| Crystal | Symmetry | Case | Theory | Result |
|---|---|---|---|---|
| AgCuCdSiS4 | I-4, No. 82 | antimony-for-cadmium substitution (SbCd), 1/4 substitution | EV93 | calculated HOMO-LUMO gap 0.000 eV |
| thortveitite (scandium pyrosilicate) | C2/m, No. 12 | iridium-for-silicon substitution (IrSi), 1/8 substitution | HSE06 | calculated largest eigenvalue gap in the neighborhood of the Fermi level 2.516 eV; calculated HOMO-LUMO gap 2.516 eV; net magnetic moment of the simulation cell (spin only) 1 μB; largest local spin magnetic moment μ_spin 0.486 μB |